First-principles data

Crystal; Functional; Remark; Result; expt.
cubic Pd3Sn(110)/orthorhombic Ca3SiO(100) Schottky contact; r2SCAN+rVV10 with HSE06 band edges; this method failed a lab check: a barrier's change between two metals on one substrate; "n-SBH 0.789 eV; p-SBH -0.236 eV"; -
Pm-3m Sr3SnO(100) on Pnma LaAsTe(001); r2SCAN+rVV10 with HSE06 band edges; this method failed a lab check: a barrier's change between two metals on one substrate; "n-SBH -0.129 eV; p-SBH 0.584 eV"; -
Fm-3m Pt(100) on P63mc CdS(10-10), fit 4; r2SCAN+rVV10 with HSE06 band edges; this method failed a lab check: a barrier's change between two metals on one substrate; "n-SBH 0.415 eV; p-SBH 1.78 eV"; Pt on CdS: Schottky barrier for electrons = 1.1 eV (n-type)
trigonal HfTe2(0001)/hexagonal ZnS(0001)A Schottky contact; r2SCAN+rVV10 with HSE06 band edges; this method failed a lab check: a barrier's change between two metals on one substrate; "n-SBH 1.24 eV; p-SBH 2.20 eV"; -
monolayer MoSSe (S side down) on TiC(100); r2SCAN+rVV10 with HSE06 band edges; this method failed a lab check: a barrier's change between two contacts, against spectra; "n-SBH 0.343 eV; p-SBH 1.60 eV"; -
cubic Cu(110)/cubic CsAu(110) Schottky contact; r2SCAN+rVV10 with HSE06 band edges; this method failed a lab check: a barrier's change between two metals on one substrate; "n-SBH 0.0419 eV; p-SBH 1.03 eV"; -
cubic Ca(111)/orthorhombic LaYO3(110) Schottky contact; r2SCAN+rVV10 with HSE06 band edges; this method failed a lab check: a barrier's change between two metals on one substrate; "n-SBH 2.00 eV; p-SBH 4.36 eV"; -
Co(0001)/Li3PO4(110); r2SCAN+rVV10 with HSE06 band edges; -; n-SBH 4.89 eV; -
cubic HoS(100)/orthorhombic SrBi2Ta2O9(100) Schottky contact; r2SCAN+rVV10 with HSE06 band edges; "this method failed a lab check: a barrier's change between two metals on one substrate; 4f levels left out"; "n-SBH 1.23 eV; p-SBH 2.51 eV"; -
Pnma Ni2Si(001) on Pnma Sr2Ge(100); r2SCAN+rVV10 with HSE06 band edges; this method failed a lab check: a barrier's change between two metals on one substrate; "n-SBH 0.369 eV; p-SBH 0.414 eV"; -
orthorhombic SrNbO3(010)/tetragonal BaHfN2(001) Schottky contact; r2SCAN+rVV10 with HSE06 band edges; this method failed a lab check: a barrier's change between two metals on one substrate; "n-SBH -0.0208 eV; p-SBH 2.16 eV"; -
cubic TiW(111) [bcc (111)]/hexagonal Si3N4(10-10) Schottky contact, lattice match 2; r2SCAN+rVV10 with HSE06 band edges; this method failed a lab check: a barrier's change between two metals on one substrate; "n-SBH 2.95 eV; p-SBH 2.84 eV"; -
P6/mmm VB2(10-11) on P-4m2 InGaP2(100) [zincblende (110)]; r2SCAN+rVV10 with HSE06 band edges; this method failed a lab check: a barrier's change between two metals on one substrate; "n-SBH 0.579 eV; p-SBH 1.20 eV"; -
tetragonal CuAl2(101)/hexagonal MgMoN2(10-12) Schottky contact; r2SCAN+rVV10 with HSE06 band edges; this method failed a lab check: a barrier's change between two metals on one substrate; "n-SBH 1.09 eV; p-SBH 0.191 eV"; -
CuAu(101)/tetragonal zirconia-type HfO2(101); r2SCAN+rVV10 with HSE06 band edges; -; n-SBH 2.46 eV; -
Pb(110)–TiS3 monolayer interface; r2SCAN+rVV10 with HSE06 band edges; this method failed a lab check: a barrier's change between two contacts, against spectra; "n-SBH 0.168 eV; p-SBH 0.947 eV"; -